| crystal | case | functional | remark | log10 of the reverse rate constant in s⁻¹ (250 °C) |
|---|---|---|---|---|
| clean (110) surface of tungsten | reaction C5H13O2Si* → C3H7* + C2H6O2Si* at a full inhibitor layer of trimethoxy(propyl)silane (bound by Si(nPr)(OMe)3 → SiC5H13O2* + CH2O* + ½ H2; 2.0 per nm²), simulation cell cross-section 1.48 nm² | transition-state theory on r2SCAN+rVV10 | this method missed its lab check on layers' densities and losses; an unconfirmed saddle; the products may lie far above their lowest places; with estimated vibrations | 10.6 |